DFT results

cubic Y2O3, O interstitial neighboring an O interstitial, charge -2, C1 symmetry, local vibrational mode: the 2nd highest of 4 by r²SCAN (remark: its lab check passed, but had no case like this; may lie within the host's longitudinal optical band) => isotope shift of the harmonic wavenumber (¹⁸O in place of ¹⁶O at both of the defect's O) -5.3 cm-1, isotope shift of the harmonic wavenumber (¹⁸O in place of ¹⁶O at an O 2.59 Å from the defect's O) -8.9 cm-1
2H-AlN, N interstitial neighboring a H interstitial defect, charge +1, C1 symmetry, local vibrational mode: the 2nd highest of 4, a bend or wag of H across its bond to N by r²SCAN => isotope shift of the harmonic wavenumber (D in place of the defect's H) -393.4 cm-1, harmonic H/D wavenumber ratio (D in place of the defect's H) 1.339, isotope shift of the harmonic wavenumber (¹⁵N in place of ¹⁴N at the defect's N) -2.3 cm-1, isotope shift of the harmonic wavenumber (¹⁵N in place of ¹⁴N at an N 1.35 Å from the defect's N) -3.4 cm-1
baddeleyite (ZrO2), substitutional Ti on the Zr site neighboring substitutional N on the O site, charge +2, at a 3-fold site of O, C1 symmetry, local vibrational mode: the only one, mainly a stretch of O-N by r²SCAN (remark: its lab check passed, but had no case like this) => isotope shift of the harmonic wavenumber (¹⁵N in place of ¹⁴N at the defect's N) -18.1 cm-1, isotope shift of the harmonic wavenumber (¹⁸O in place of ¹⁶O at an O 1.37 Å from the defect's N) -25.4 cm-1
bixbyite In2O3, O interstitial neighboring substitutional Mo on the In site, charge 0, C1 symmetry, local vibrational mode: the highest of 6 by r²SCAN (remark: its lab check passed, but had no case like this) => isotope shift of the harmonic wavenumber (¹⁸O in place of ¹⁶O at the defect's O) -26.4 cm-1, isotope shift of the harmonic wavenumber (¹⁸O in place of ¹⁶O at an O 2.39 Å from the defect's O) -6.4 cm-1
cubic MgO (No. 225), O-site vacancy neighboring substitutional B on the Mg site, charge +1, Cs symmetry, local vibrational mode: the highest of 2, an asymmetric O-B-O stretch by r²SCAN (remark: its lab check passed, but had no case like this) => isotope shift of the harmonic wavenumber (¹⁰B in place of ¹¹B at the defect's B) 33.2 cm-1
4H-SiC, substitutional vanadium on the Si site neighboring a Si-on-C antisite defect, 4H polytype, charge +3, Cs symmetry, local vibrational mode: the 3rd highest of 4, mostly of atoms other than the defect's Si, in a phonon gap by r²SCAN (remark: its lab check passed, but had no case like this) => isotope shift of the harmonic wavenumber (³⁰Si in place of ²⁸Si at the defect's Si) -0.7 cm-1, isotope shift of the harmonic wavenumber (¹³C in place of ¹²C at a C 1.92 Å from the defect's Si) -8.7 cm-1
hexagonal La2O3 (P-3m1), Si on La's site next to interstitial O, charge -1, at a 4-fold site of O, C1 but nearly Cs symmetry, local vibrational mode: the 3rd highest of 5 by r²SCAN (remark: its lab check passed, but had no case like this; the structure may be metastable in r2SCAN) => isotope shift of the harmonic wavenumber (³⁰Si in place of ²⁸Si at the defect's Si) -11.3 cm-1
2H-WSe2, substitutional N on the Se site, 2H polytype, at the measured lattice, charge -1, C3v symmetry, local vibrational mode: the highest of 3, 2-fold degenerate by r²SCAN => isotope shift of the harmonic wavenumber (¹⁵N in place of ¹⁴N at the defect's N) -18.7 cm-1
wurtzite GaN (No. 186), F interstitial defect neighboring substitutional Be on the Ga site, charge -1, Cs symmetry, local vibrational mode: the highest of 7, shared by the defect's Be and F by r²SCAN => isotope shift of the harmonic wavenumber (¹⁵N in place of ¹⁴N at an N 2.07 Å from the defect's F) -1.7 cm-1
monoclinic HfO2 (No. 14), substitutional Zr on the Hf site neighboring substitutional Si on the Hf site, charge -1, C1 symmetry, local vibrational mode: the 2nd highest of 2, mainly a stretch of O-Si by r²SCAN (remark: its lab check passed, but had no case like this; may lie within the host's longitudinal optical band) => isotope shift of the harmonic wavenumber (³⁰Si in place of ²⁸Si at the defect's Si) -5.6 cm-1
Ge-I, O interstitial defect neighboring a substitutional C atom, at the measured lattice, charge 0, Cs symmetry, local vibrational mode: the 4th highest of 5 by r²SCAN => isotope shift of the harmonic wavenumber (¹³C in place of ¹²C at the defect's C) -18.0 cm-1
zinc-blende InP (F-43m), Mg on In's site next to O on P's site, charge 0, C3v symmetry, local vibrational mode: the 2nd highest of 4, 2-fold degenerate, in a phonon gap by r²SCAN (remark: its lab check passed, but had no case like this) => isotope shift of the harmonic wavenumber (¹⁸O in place of ¹⁶O at the defect's O) -8.1 cm-1, isotope shift of the harmonic wavenumber (²⁶Mg in place of ²⁴Mg at the defect's Mg) -0.2 cm-1
α-Al2O3 (No. 167), substitutional N on the O site neighboring substitutional Mg on the Al site, charge +3, C1 symmetry, local vibrational mode: the 2nd highest of 2, an asymmetric O-N-O stretch by r²SCAN (remark: its lab check passed, but had no case like this) => isotope shift of the harmonic wavenumber (¹⁵N in place of ¹⁴N at the defect's N) -16.1 cm-1
zinc-blende ZnS (F-43m), Ag on Zn's site next to interstitial H, charge 0, C3v symmetry, local vibrational mode: the highest of 4, mainly a stretch of S-H by r²SCAN => isotope shift of the harmonic wavenumber (D in place of the defect's H) -658.8 cm-1, harmonic H/D wavenumber ratio (D in place of the defect's H) 1.393, isotope shift of the harmonic wavenumber (³⁴S in place of ³²S at an S 1.37 Å from the defect's H) -2.1 cm-1
zinc-blende GaP (No. 216), substitutional N on the P site neighboring substitutional Cd on the Ga site, charge -1, C3v symmetry, local vibrational mode: the highest of 2, 2-fold degenerate by r²SCAN => isotope shift of the harmonic wavenumber (¹⁵N in place of ¹⁴N at the defect's N) -16.9 cm-1
alpha-quartz SiO2 (No. 154), Si-site vacancy neighboring substitutional S on the O site, charge 0, C1 symmetry, local vibrational mode: the 2nd highest of 2, mostly of atoms other than the defect's S, in a phonon gap by r²SCAN (remark: its lab check passed, but had no case like this; the defect's name may not fit its relaxed structure) => isotope shift of the harmonic wavenumber (³⁴S in place of ³²S at the defect's S) -1.6 cm-1
molybdenite (MoS2) (No. 194), S-site vacancy neighboring substitutional N on the S site, 2H polytype, at the measured lattice, charge 0, Cs but nearly C3v symmetry, local vibrational mode: the 3rd highest of 3 by r²SCAN (remark: may lie within the host's longitudinal optical band) => isotope shift of the harmonic wavenumber (¹⁵N in place of ¹⁴N at the defect's N) -7.9 cm-1
CuAu-I ordered InGaAs2 (P-4m2), Si on In's site next to a vacancy of In, In and Ga in alternate (001) planes (the real alloy is mostly random), charge -2, Cs symmetry, local vibrational mode: the highest of 3 by r²SCAN => isotope shift of the harmonic wavenumber (³⁰Si in place of ²⁸Si at the defect's Si) -10.0 cm-1